Computed values

Formula	Case	Method	Remark	d(C–O) [Å]	Shortest C–C bond length [Å]	Largest bond length d(C–C) [Å]	Height relative to the topmost heavy atom of the surface before adsorption [Å]
silanol-terminated SiO$_2$ (α-cristobalite, (101) face) with 4.9 single ≡Si–OH sites per nm²	C atom (in C5HCuF6O2; bonded to O and 2 C; one of 2 alike) of the adsorbed product of the step O-H* + Cu(hfac)2 → O-Cu(hfac)* + Hhfac, at a coverage of 0.61/nm²	r2SCAN+rVV10	the product may have lower forms	1.26	1.39	1.54	3.0